Q: What does PBE give for the (001) scheelite-type lead molybdate surface (6.0 Å thick film)?
A: The ionization energy is 7.10 eV.

As measured, TiO2 (anatase, I41/amd) has an ionisation energy of 7.3 eV (valence band maximum relative to vacuum).
Task: estimate the LDA result for the (100) face of titanium dioxide(B) (space group C2/m) (5.9 Å thick film).
Answer: ionization energy 8.18 eV

Task: estimate the LDA result for a (11-20) surface slab of GaInSb₂ (about 9 Å thick, with phosphorus in place of the outermost antimony).
Answer: ionization energy 5.09 eV

Q: What does PBEsol give for the (110) surface of thortveitite-type In2Ge2O7 (space group C2/m) (10.5 Å film)?
A: The ionization energy is 7.44 eV.

Q: What does LDA give for Sn substituting for B in a sheet of BN (under +1.6% of biaxial strain in its plane, 1 in 16) (remark: doubtful)?
A: The ionization energy is 5.59 eV.

Q: What does HSE06@PBE give for the (11-20) AlInN₂ surface (space group P3m1) (8.3 Å thick film)?
A: The ionization energy is 6.12 eV.

Q: What does optB88-vdW give for a 2D form of NbSe₂Br₂?
A: The ionization energy is 5.45 eV.

Task: estimate the LDA result for the (010) lead sulfite surface (space group P2₁/m) (10.6 Å thick film).
Answer: ionization energy 6.43 eV

Task: estimate the LDA result for the (11-20) Al₂CS surface (space group R3m) (3.4 Å thick film).
Answer: ionization energy 5.02 eV

Q: What does PBE give for the (11-20) AlGaInAs₃ surface (space group P3m1) (8.2 Å thick film)?
A: The ionization energy is 5.02 eV.

Q: What does PBE+D3 give for the (11-20) Zn₂SeTe surface (space group P3m1) (8.4 Å thick film)?
A: The ionization energy is 5.55 eV.

Task: estimate the PBE+D3(BJ) result for the (11-20) AgSrAs surface (space group P6₃/mmc) (8.9 Å thick film).
Answer: ionization energy 3.60 eV

Task: estimate the r2SCAN+rVV10 result for a sheet of Ta2Se5 (space group Pmmn) (2 layers).
Answer: ionization energy 6.37 eV

Task: estimate the HSE03 result for the (11-20) Al₅P₃As₂ surface (space group R3m) (5.9 Å thick film).
Answer: ionization energy 5.80 eV

Q: What does r2SCAN give for a sheet of MoWSe3Te (remark: doubtful)?
A: The ionization energy is 5.06 eV.

Task: estimate the WC result for the (11-20) surface of HgMg3S3Se (space group P3m1) (4.1 Å film).
Answer: ionization energy 5.93 eV

Q: What does PBE give for the (11-20) surface of AlBAsSb (space group R3m) (3.9 Å film)?
A: The ionization energy is 5.18 eV.

Q: What does PBE give for a 2D form of GaInSSe (space group R3m) (3-layer slab) (remark: doubtful)?
A: The ionization energy is 6.15 eV.

Task: estimate the PW91 result for the (100) AlSc₅N₆ surface (space group C2/m) (14.2 Å thick film).
Answer: ionization energy 3.20 eV

Q: What does HSE06@PBE give for a 2D form of CdI2-type tin diselenide (1-layer)?
A: The ionization energy is 6.42 eV.

Task: estimate the r2SCAN+D3(BJ) result for the (10-10) 4H-germanium surface (slab thickness 13.9 Å, H-passivated).
Answer: ionization energy 4.39 eV

Q: What does PBEsol give for the (110) surface of cubic BAs (space group F-43m) (8.5 Å film)?
A: The ionization energy is 5.19 eV.

When KI (Fm-3m) is measured, the ionisation energy is 7.3 eV (photoemission threshold).
Task: estimate the PBE0@PBE result for the (110) CsCl-type potassium iodide surface (6.1 Å thick film).
Answer: ionization energy 6.20 eV

Task: estimate the rev-vdW-DF2 result for the (110) surface of YSc2In2N5 (space group C2/m) (9.4 Å film).
Answer: ionization energy 4.23 eV